DFT results

| formula | symmetry | case | theory | remark | ⁹¹Zr Fermi contact term A$_{iso}$ [MHz] |
|---|---|---|---|---|---|
| monoclinic ZrO$_{2}$ | P2$_{1}$/c, No. 14 | nitrogen replacing oxygen complexed with nitrogen replacing oxygen, charge -1, spin 1/2, on the O site with 4 Zr at a mean 2.21 Å and the O site with 4 Zr at a mean 2.21 Å, about Ci symmetry, nucleus: Zr with 6 O at 2.07 to 2.27 Å and 1 N at 2.27 Å, 2.27 Å from the atom with the most spin, mean of 2 alike | DD-PBE0 on HSE06 geometries | this charge is never the stable one; the isotropic part is numerically unsure by about 3 MHz; the isotropic part lacks core polarization | -12.6 |